crystal	space group	functional	mean local plus induced spin moment per V atom [μ_B]
LaVS3	Pnma	r²SCAN	2